Computed values

## cubic NZr (space group Fm-3m, #225), Mo randomly substituted for Zr, defect-to-lattice-site ratio 2.9:100, corresponding to 6% of the zirconium positions
DFT-PBEsol results
ρ_calc: 7.49 g/cm³
ΔV/V0 vs. the defect-free crystal with equal site count (uncertainty ≥ 0.5 percentage points): -0.9 %

## tetragonal (P42/nmc) ZrO2 with Si on 3.12% of the cation sites and Ti on 3.12% of the cation sites, stress-free, one quasi-random Zr30SiTiO64 cell
r2SCAN+rVV10 results
mass density ρ: 5.949 g/cm³
effective IR-active phonon frequency: 221 cm-1

## solid Cd(C8H18O4)(hfac)2 (C8H18O4 has SMILES COCCOCCOCCOC), molecular crystal, Pna2₁ (No. 33), 4 formula units per cell
rev-vdW-DF2 results
ρ_calc: 1.810 g/cm³
minimum lattice parameter, min(a, b, c): 11.713 Å
middle lattice constant: 14.329 Å
length of the longest crystallographic axis: 15.412 Å
lowest optical phonon frequency ω_opt(Γ): 9 cm-1

## Ti54Al36N10 with an amorphous structure, melted and then quenched
DFT-PBEsol results
remark: a learned potential made the glass
dens.: 4.02 g/cm³

## Ta36Al54C10 with an amorphous structure, melted and then quenched
DFT-PBEsol results
remark: a learned potential made the glass
dens.: 8.52 g/cm³

## cubic Al3Sc (space group Pm-3m, #221), random distribution of interstitial fluorine, 5.8 for every 100 atomic sites of the perfect crystal
DFT-PBEsol results
remark: the interstitials may not be on their most stable site
ρ_calc: 3.06 g/cm³
ΔV/V0 vs. the defect-free crystal with equal site count (uncertainty ≥ 0.5 percentage points): 4.4 %

## solid Ga2(C12H27O4Si)2(Me)4 (C12H27O4Si has SMILES CC(C)(C)O[Si]([O-])(OC(C)(C)C)OC(C)(C)C), molecular crystal, space group Pnn2, 2 formula units per primitive cell, hypothetical packing copied from the Al analogue
rev-vdW-DF2 results
ρ_calc: 1.249 g/cm³
minimum lattice parameter, min(a, b, c): 9.220 Å
middle lattice constant: 14.330 Å
length of the longest crystallographic axis: 14.625 Å

## cubic Mo (space group Im-3m, #229), Re randomly substituted for Mo, 25.0 for every 100 atomic sites of the perfect crystal
DFT-PBEsol results
ρ_calc: 13.1 g/cm³
ΔV/V0 vs. the defect-free crystal with equal site count (uncertainty ≥ 0.5 percentage points): -1.0 %

## solid Fe2(C9H20N3)2(hmds)2 (C9H20N3 has SMILES CCN(CC)C(=[N-])N(CC)CC), molecular crystal in the P-1 structure, primitive cell of 2 formula units
rev-vdW-DF2 results
remark: the crystal's bond lengths may be wrong, to judge by measurements
ρ_calc: 1.189 g/cm³

## tetragonal polymorph of HfO2 (P42/nmc) with 6.25% of its cations replaced by Y, one cation plane normal to the polar phase's b axis being filled before the adjacent one is started, and 1.56% of its O sites left vacant to balance the charge, fully relaxed Hf30Y2O63 supercell
r2SCAN+rVV10 results
remark: the tetragonal cell is distorted, and is tetragonal only on average
mass density ρ: 10.201 g/cm³

## Mo48Si12N40 with an amorphous structure, melted and then quenched
DFT-PBEsol results
remark: a learned potential made the glass
dens.: 7.42 g/cm³

## amorphous Ta72C18N10, melt-quenched
DFT-PBEsol results
remark: a learned potential made the glass
dens.: 15.3 g/cm³

## Ti36Si54C10 with an amorphous structure, melted and then quenched
DFT-PBEsol results
remark: some light atoms bonded to each other; a learned potential made the glass
dens.: 4.01 g/cm³

## cubic AlNi (space group Pm-3m, #221), Cu randomly substituted for Ni, defect-to-lattice-site ratio 6.1:100, corresponding to 12% of the nickel positions
DFT-PBEsol results
ρ_calc: 6.06 g/cm³
ΔV/V0 vs. the defect-free crystal with equal site count (uncertainty ≥ 0.5 percentage points): 1.3 %

## solid C6H17BClN (SMILES CC[N+]([BH2-]Cl)(CC)CC), molecular solid, SG P21, 2 f.u./primitive cell
rev-vdW-DF2 results
ρ_calc: 1.186 g/cm³
unique-axis cell parameter: 10.599 Å
lowest optical phonon frequency ω_opt(Γ): 53 cm-1